DFT results

A surface Hf atom (bonded to 6 O; 2.1 Å below the surface's top heavy atom) of bare a-HfO2 was studied in r2SCAN on r2SCAN+rVV10 geometries (remark: one small patch, and a learned potential made the glass), where its Bader charge of Hf (ground state) equals 2.58 e and its Bader charge of Hf (with the core hole, counting its charge) equals 2.69 e.